r2SCAN+rVV10 gives a (10-11)-oriented surface of Ta-Nb-Co compound Ta5Nb2Co6 in #166 (4.2 Å film) (remark: doubtful: it includes the strain energy of another functional's geometry) a surface energy σ of 3.26 J m-2.
DFT (PBEsol) gives a (101)-oriented surface of LaOBr (lanthanum oxybromide) in #129 (14.3 Å film) a surface energy σ of 0.82 J m-2.
r2SCAN+D3(BJ)-ATM predicts that the (11-20) surface of CdIn4Sb4S in R3m (4.5 Å film) has a surface energy σ of 0.41 J m-2.
DFT (r2SCAN) gives a (10-11)-oriented surface of Ta-V compound Ta6V7 in #166 (4.3 Å film) a surface energy σ of 2.96 J m-2.
hybrid DFT (HSE06) gives the (100) surface of TiCoGe in Pnma (12.3 Å film) (remark: doubtful: it includes the strain energy of another functional's geometry) a surface energy σ of 2.16 J m-2.
DFT (r2SCAN) predicts that a (110)-oriented surface of Mg-Y-Au compound MgYAu2 in #123 (7.2 Å film) has a surface energy σ of 0.90 J m-2.
HSEsol predicts that the (100) surface of Np2Ni2In in P4/mbm (7.0 Å film) (remark: not the ground state; doubtful: it includes the strain energy of another functional's geometry) has a surface energy σ of 1.38 J m-2.
hybrid DFT (HSE06) gives a (101)-oriented surface of Ta-Fe-Zn compound Ta4FeZn in #124 (3.9 Å film) (remark: doubtful: it includes the strain energy of another functional's geometry) a surface energy σ of 2.62 J m-2.